DFT results

compound; symmetry; theory; mixing energy relative to BeBr2 and BeCl2 in the Ibam structure [meV per atom]
BeBrCl; Ima2; rev-vdW-DF2; 2.938